First-principles data

Task: estimate the DFT-r2SCAN result for AlLa (I4/mmm, #139).
Answer: ρph(300 K) in the ab plane 94.50 uOhm cm, ρc (phonon-limited, 300 K) 68.44 uOhm cm, λep 0.595 and electronic mean free path at T = 300 K 3.562 nm

Q: What does DFT-PBEsol give for La2Y2O (P4/mmm, #123)?
A: The ρph(300 K) in the ab plane is 66.56 uOhm cm, the ρc (phonon-limited, 300 K) is 104.0 uOhm cm, the λep is 1.099 and the electronic mean free path at T = 300 K is 1.724 nm.

Q: What does DFT-PBEsol give for Hf3C2 (R-3m, #166)?
A: The ρph(300 K) in the ab plane is 16.37 uOhm cm, the ρc (phonon-limited, 300 K) is 29.50 uOhm cm, the λep is 0.210 and the electronic mean free path at T = 300 K is 10.43 nm.

Q: What does DFT-r2SCAN give for Al2Ni3CuTi2 (P-4m2, #115)?
A: The ρph(300 K) in the ab plane is 43.08 uOhm cm, the ρc (phonon-limited, 300 K) is 41.85 uOhm cm, the λep is 0.504 and the electronic mean free path at T = 300 K is 2.982 nm.